At the B3LYP-D4/C-PCM with no outer waters level, the [Hg(NH2OH)(H2O)5]²⁺ complex in water (distorted octahedral, singlet, ligand bound by 1 amine N, protonated at O on N; ligand, in any protonation state: hydroxylamine) shows a Hg–N(amine) distance of 2.235 Å, a min. Hg–water bond length of 2.299 Å and a longest Hg–OH2 bond length of 2.680 Å.